Calculated properties

We ran GGA-PBEsol on La8P4Se3 (space group C2/m) and found that its density of states within about 0.4 eV of the Fermi energy is 0.592 states/eV per atom, its Voigt–Reuss–Hill shear modulus is 37.57 GPa, its Young's modulus (Voigt–Reuss–Hill average) is 95.48 GPa, its Voigt-Reuss-Hill Poisson ratio ν_VRH is 0.271, its isotropic aggregate V_P is 4.565 km/s and its polycrystalline shear wave velocity is 2.560 km/s.
When a neutral S vacancy (site 6 of 8) in HfTi2SnS8 (space group P3m1) (36-atom cell) is calculated with rVV10, the mean outward NN displacement Δr around the defect is 0.362 Å and the maximum atomic displacement in the host lattice is 0.387 Å.
When ReNi4 (space group I4/m) is calculated with HISS+SOC, the theoretical energy gap is 0.00 eV.
We ran HSE06 on neutral interstitial Sc in Sc3Cu6Ga5 (space group C2/m) (28-atom cell, from the pure elements) (remark: doubtful: it includes the strain energy of another functional's geometry) and found that its formation enthalpy is 1.41 eV.
When a Fe substitutional on Ga (site 2 of 3) in Ga3AlBAs5 (space group Cm) (1 in 15) is calculated with r²SCAN, the energy of substitution is 1.62 eV.
We ran PET-OMat-S (machine-learned potential) on Zr3TiCo4Ge4 (space group Cm) and found that its cell volume per atom is 15.5 Å3/atom.
When MoWP2O8F2 (space group P-1) is calculated with rMS-RPBEl, the density of states within about 0.4 eV of the Fermi energy is 0.251 states/eV per atom, the DOS spin polarization near E_F is -41.46 % and the maximum local spin moment is 2.121 Bohr magnetons.
When CrPt3 (space group P6_3/mmc) is calculated with GGA-PBEsol, the theoretical energy gap is 0.00 eV.
We ran HSE06 on Ru4FeAl5 (space group P4/mmm) and found that its theoretical energy gap is 0.00 eV.
We ran r²SCAN on neutral interstitial O in Ra2CaPtO6 (space group Fm-3m) (40-atom cell) and found that its maximum atomic displacement in the host lattice is 0.348 Å.
We ran PET-OMat-S (machine-learned potential) on a neutral Zn-site vacancy (site 2 of 4) in Mg3Zn8Sn (space group P3m1) (36-atom cell, from the pure elements) and found that its formation enthalpy is 0.22 eV.
When a Li substitutional on Zn in Pt2PdZn4 (space group I4/mmm) (1 in 16) is calculated with r²SCAN, the density of states within about 0.4 eV of the Fermi energy is 0.264 states/eV per atom.